{"formula": "2H-aluminum nitride", "case": "Be(Al)-Y(Al) complex, charge 0, spin 1/2, about C1 symmetry, nucleus: Al with 4 N at 1.88 to 1.90 Å, 4.37 Å from the atom with the most spin", "xc": "hybrid DFT (HSE06)", "²⁷Al C_Q [MHz]": -1.48, "EFG asymmetry (V_xx − V_yy)/V_zz": 0.61, "N↑ − N↓ in the atom's Voronoi cell [electrons]": 0.014, "spin-up minus spin-down s occupation in the atom's PAW sphere [electrons]": 0.002, "p-orbital spin population in the atom's PAW sphere [electrons]": 0.008, "d-projected spin magnetization within the atom's PAW sphere [electrons]": 0.003}
{"formula": "hexagonal gallium nitride", "case": "B(Ga)-Mg(Ga) complex, charge 0, spin 1/2, about C1 symmetry, nucleus: Mg with 4 N at 2.03 to 2.13 Å, part of the defect, 3.81 Å from the atom with the most spin", "xc": "r2SCAN on HSE06 geometries", "²⁵Mg quadrupolar coupling constant C_Q [MHz]": 4.70, "N↑ − N↓ in the atom's Voronoi cell [electrons]": 0.000}
{"formula": "solid In2(C5H10N)2(Me)4 (C5H10N has SMILES [NH-]C1CCCC1)", "case": "molecular crystal, space group P21, hypothetical packing copied from the Al analogue", "xc": "PBE0-D4//rev-vdW-DF2", "remark": "the same calculation in rev-vdW-DF2 missed its lab check on differences between like compounds; melting and decomposition are ignored; this method overstates metal-organics' vapor pressures, on average over tenfold; the real compound may be bridged, and far less volatile", "decimal logarithm of the saturated vapour pressure in Pa at 25 °C": -0.1, "decimal logarithm of the saturated vapour pressure in Pa at 50 °C": 1.4, "decimal logarithm of the saturated vapour pressure in Pa at 100 °C": 3.8, "decimal logarithm of the saturated vapour pressure in Pa at 150 °C": 5.6, "T_sub(P_vap = 1 Torr) [K]": 336}
{"formula": "splitting of Al(CH3)ClF* into AlClF* + CH3* on the mixed aluminum/ruthenium-terminated RuAl(110) surface", "xc": "harmonic transition-state theory on r2SCAN+rVV10//rev-vdW-DF2", "remark": "the same calculation in rev-vdW-DF2 missed its lab check on barriers; the slab's lower magnetic state isn't used", "log10 of the forward rate coefficient in s⁻¹ at 200 °C": 11.3, "log10 of the forward rate coefficient in s⁻¹ at 300 °C": 11.5, "log10 of the forward rate coefficient in s⁻¹ at 400 °C": 11.6, "common logarithm of the rate constant of the back reaction in s⁻¹ per site, at 300 °C and unit coverages": 10.1, "log10 of the reactive uptake coefficient per gas-surface collision at T = 300 °C": 0.0}
{"formula": "ordered Hf0.5Zr0.5O2", "sg": "Pc, no. 7", "case": "Al(Hf)-Sc(Hf) complex, polar orthorhombic phase, Hf and Zr in alternate (001) planes, charge -1, spin 1/2, about C1 symmetry, nucleus: Hf with 7 O at 2.03 to 2.31 Å, 4.81 Å from the atom with the most spin", "xc": "PBEsol on HSE06 geometries", "remark": "this charge is never the stable one; the isotropic part lacks core polarization", "A_iso(¹⁷⁷Hf) [MHz]": 3.23, "dipolar ¹⁷⁷Hf hyperfine coupling constant T (A∥ = a_iso + 2T) [MHz]": 0.75}
{"formula": "α-cristobalite SiO2(101) with 4.9 single silanols per nm²", "case": "reaction O-WF5* + HCOOH → O-WF4(O2CH)* + HF (co-reactant's ligand exchange; following O-H* + WF6 → O-WF5* + HF; the grafted W is bonded to one O of the surface), 1.63 nm² cell", "xc": "r2SCAN+rVV10", "TS bond length of the new H-F bond [Å]": 1.01, "TS bond length of the new W-O bond [Å]": 2.02, "TS bond length of the scissile O-H bond [Å]": 1.42, "TS bond length of the scissile W-F bond [Å]": 2.75}
{"formula": "gas-phase dissociative electron attachment e⁻ + MgCp2(OH2) → MgCp(OH2) + Cp⁻", "xc": "B2GP-PLYP-D3(BJ)//ωB97X-D3(BJ)", "remark": "not checked against measurements", "thermochemical onset at 0 K [eV]": 1.58}
{"formula": "interstitial N2 in amorphous Ga-Zn-O (Ga:Zn = 1:1)", "case": "void-adjacent sites (mean), Fermi energy at the CB minimum, w.r.t. N2 gas", "xc": "HSE06 (relaxed in HSE06)", "remark": "a learned potential made the glass; not checked against measurements; without dispersion", "E_form, charge state 0 [eV]": 1.21}
{"formula": "Si-Si + N complex at a regular bond near the SiO2/Si(001) interface", "case": "0.2 Å from interface 2 on the amorphous SiO2 side", "xc": "HISS", "remark": "one site in one model; not checked against measurements", "energy gain on capture of a free N atom (positive if bound) without change of the charge state 0 [eV]": 4.90}
{"formula": "SiO2/GaN stack with interfaces on the polar GaN faces", "case": "Si atom (bonded to 3 O at 1.63 to 1.65 Å and 1 Si at 2.36 Å; 1.5 Å from the defect's centre; 4.3 Å into the amorphous SiO2 from the interface at the N face (000-1) of GaN) at an O vacancy (charge 0; 4.1 Å into the amorphous SiO2 from the interface at the N face (000-1) of GaN) in a stack", "xc": "HSE06 ΔSCF", "remark": "atoms' shifts narrowly missed their lab check; one small model of the interface; the frozen core made Si's shifts 12% too large in test molecules", "Si 2p BE shift vs. the same atom without the defect [eV]": -0.71}
{"formula": "low-density non-crystalline InGaZnO4 (mass density 4.75 g/cm³)", "case": "O atom (neighbours Ga at 1.77 Å (which has 4 O), Ga at 1.79 Å (4 O); 2.46 Å from the defect) at an O vacancy (charge 0; the missing O was bonded to 1 In, 2 Ga and 1 Zn; nearest metals Ga at 1.6 Å, In at 2.1 Å, Ga at 2.2 Å, Zn at 2.5 Å and Ga at 2.9 Å), 1 eV broadening, energies calibrated against the measured ZnO peak", "xc": "r2SCAN with a full core hole", "remark": "not checked against measurements; a learned potential made the glass", "O K-edge XAS peak cross-section (1st of 5 peaks) [Mb]": 0.89, "O K-edge absorption cross section at the 2nd of 5 peaks [Mb]": 0.66, "maximum cross-section of the 3rd of 5 peaks in the O K-edge absorption spectrum [Mb]": 0.80, "σ_peak (O K-edge, peak 4 of 5) [Mb]": 0.42, "σ_peak (O K-edge, peak 5 of 5) [Mb]": 0.40}
{"formula": "gas-phase ligand-exchange reaction Ti(N(CH3)2)4 + SiH2Cl2 → TiH(N(CH3)2)3 + SiHCl2N(CH3)2", "xc": "ωB97X-D3(BJ)", "ΔS of reaction at 1 bar and 298 K [J/(mol K)]": 9.2, "zero-point energy correction to the reaction enthalpy [kJ mol⁻¹]": 1.1}
{"formula": "Rh(CH2CHCH2)(CO)2* → Rh(CH2CHCH)(CO)2* + H* on Rh(111) already carrying 7.9 × 10¹⁴ CO/cm²", "case": "slab cell with a surface area of 1.01 nm²", "xc": "harmonic transition-state theory on RPBE//rev-vdW-DF2", "remark": "the barrier may be too high, as the path starts above the reactants' lowest state; the layer rearranges into a higher form than its reference, and a lower one may exist; may be too fast, as any rise to the separated fragments isn't counted; the reactant is unbound in this method, so this means little", "log10 of the forward rate coefficient in s⁻¹ at 200 °C": -0.6, "log10 of the forward rate coefficient in s⁻¹ at 300 °C": 1.8, "log10 of the forward rate coefficient in s⁻¹ at 400 °C": 3.6}
{"formula": "cubic silicon", "sg": "Fd-3m, no. 227", "case": "molybdenum replacing silicon at the Shockley partial of 30° character, Burgers vector 1/6⟨112⟩, line along ⟨110⟩, glide plane (111), core structure: glide set, with its core atoms paired along the line, one defect per 15.4 Å of line", "xc": "DFT (r2SCAN)", "shortest interatomic distance to Mo at the core in charge state 0 [Å]": 2.38, "Löwdin atomic charge of Mo at the dislocation core (defect charge state 0) [e]": 0.23, "Hirshfeld magnetic moment of Mo at the dislocation core in charge state 0 [μB]": 0.06, "core-centre distance of the minimum-energy site, charge 0 [Å]": 1.5, "Voronoi excess volume, before segregation, of its most favourable core site at charge 0 [%]": 1.1}
{"formula": "H2O(ads) → OH(ads) + H(ads) on Ru(0001) with 1.3 nm⁻² of preadsorbed 2,3-dimethylbutadiene", "case": "1.59 nm² cell, dmbd: 2,3-dimethylbutadiene", "xc": "rev-vdW-DF2", "remark": "this method missed its lab check on clean surfaces' barriers; the clean surface's cell may differ in width", "transition-state destabilization relative to the clean surface, both energies referenced to the gas (positive = less stable) [eV]": -0.10}
{"formula": "In-on-Si substitutional defect near the amorphous SiO2/amorphous InGaZnO4 heterointerface", "case": "4-coordinated site (all O) in amorphous SiO2, 2.1 Å away from interface 1", "xc": "hybrid DFT (HSE06)", "remark": "one site in one model; a metastable level; includes a wider rearrangement of the stack; involves a charge at which the stack's own anions bond to each other; not converged with the cell's size; its depth differs with its charge; this method missed its lab check; includes rebonding", "ΔQ between the relaxed geometries of charge states +1 and 0 [amu^½ Å]": 36.4}
{"formula": "hexagonal zirconium", "sg": "P6_3/mmc, no. 194", "case": "Li(Zr)", "xc": "optB86b-vdW on r2SCAN geometries", "remark": "not checked against measurements", "E_sol(Li) vs. bulk Li [eV]": 0.69}
{"formula": "reaction Ir(CH2CHCHCH2)(Cp)* → Ir(CH2CHCHCH)(Cp)* + H* on Ir(100)", "xc": "harmonic transition-state theory on RPBE//rev-vdW-DF2", "remark": "the reactant is unbound in this method, so this means little", "log10 of the forward rate coefficient in s⁻¹ at 200 °C": 5.3, "log10 of the forward rate coefficient in s⁻¹ at 300 °C": 6.7, "log10 of the forward rate coefficient in s⁻¹ at 400 °C": 7.7}
{"formula": "gaseous PtHMe", "case": "name: hydrido(methyl)platinum", "xc": "ωB97M-V//ωB97X-D3(BJ)", "remark": "not checked against measurements", "adiabatic ionisation energy [eV]": 8.63}
{"formula": "amorphous ternary oxide containing gallium and zinc in a mole ratio of 2 to 1", "case": "O atom (bonded to 2 Ga and 1 Zn at 1.82 to 1.97 Å), quenched, defect-free, sample ID 5", "xc": "r2SCAN with semicore states", "remark": "such values missed their lab check; a learned potential made the glass", "¹⁷O quadrupolar coupling constant C_Q [MHz]": 3.80}
{"formula": "reconstructed clean monoclinic HfO2(001) in which each replaced O then gave way to 2 F, at 8.5 per nm²", "case": "recoil ejection of HfF5 from the surface, one trajectory at a recoil energy of 9.425 eV, collective outward-normal kick to HfF5 including bridging ligands, 1 Hf-O, 1 Hf-F and 5 F-Hf surface bonds, Hf 1.57 Å below the highest atom, 1.06 nm² cell, 0 K, departing species defined as the kicked atoms and any ligands hanging on them, excluding any that split off", "xc": "r2SCAN molecular dynamics", "remark": "may be off, as the trajectory didn't conserve energy well", "total on-site magnetic moment of the departing fragment's atoms at 23.04 fs [μB]": 0.00, "total on-site magnetic moment of the departing fragment's atoms at 47.04 fs [μB]": 0.00, "total on-site magnetic moment of the departing fragment's atoms at 77.04 fs [μB]": 0.00, "total on-site magnetic moment of the departing fragment's atoms at 112.64 fs [μB]": 0.00, "total on-site magnetic moment of the departing fragment's atoms at 169.64 fs [μB]": 0.00, "total on-site magnetic moment of the departing fragment's atoms at 253.64 fs [μB]": 0.00}
{"formula": "diamond (carbon)", "case": "Be(C)-H(i) complex, in the q = -1 charge state", "xc": "DFT (r2SCAN)", "remark": "such values missed their lab check; one k-point can split like atoms by about 0.3 eV", "initial-state C 1s BE shift vs. pristine bulk (one atom, 1.4 Å from defect center) [eV]": -1.31, "initial-state C 1s BE shift vs. pristine bulk (one atom, 1.5 Å from defect center) [eV]": -2.63, "initial-state chemical shift of the C 1s binding energy with respect to the defect-free host, averaged over 2 atoms located 1.9 Å from the center of the defect [eV]": -3.30, "carbon 1s initial-state chemical shift in binding energy, referenced to the perfect lattice and averaged over the 2 atoms in the lower-valued of 2 distinct sets lying 2.3 Å from the centre of the defect [eV]": -0.90, "initial-state C 1s core-level binding energy shift relative to the pristine crystal, averaged over 2 atoms at 2.3 Å from the defect center (higher value of 2 inequivalent site types at that distance) [eV]": -0.68, "initial-state C 1s core-level binding-energy shift relative to the perfect crystal (single atom 2.6 Å from the defect center, lower value of the 2 inequivalent sites at that distance) [eV]": -0.91}
{"formula": "beta-silicon nitride", "sg": "P6_3/m, no. 176", "case": "Rh(i), charge +1, spin 1, about S6 symmetry, nucleus: Si with 4 N at 1.71 to 1.76 Å, 2.81 Å from the atom with the most spin, mean of 6 alike", "xc": "r2SCAN on HSE06 geometries", "N↑ − N↓ in the atom's Voronoi cell [electrons]": -0.003}
{"formula": "Ta2O5 in non-crystalline form", "case": "one triplet O2 molecule", "xc": "transition-state theory on r2SCAN+rVV10", "remark": "not checked against measurements; a learned potential made the glass; the search can miss sites where the gas takes an electron or reacts; uncertain by an order of magnitude or more; a real film may be far more permeable; in some cells the barrier is only a lower bound for its path, or one of the path's saddles is unconfirmed, so the barrier may be too low, or a lower path may be missing, or the gas only turns or shifts at the saddle, or the top is approximate, as no saddle converged", "log10 of the permeation coefficient in mol/(m·s·Pa) (low-pressure limit, 25 °C, median of 5 cells)": -50.4, "log10 of the permeation coefficient in mol/(m·s·Pa) (low-pressure limit, 200 °C, median of 5 cells)": -37.6, "log10 of the permeation coefficient in mol/(m·s·Pa) (low-pressure limit, 400 °C, median of 5 cells)": -31.0}